{"compound": "CdHgS2", "space_group": "R3m", "system": "-0.5% strain applied along the [11-20] axis", "method": "HSE06@PBE", "calculated smallest direct gap [eV]": 0.965}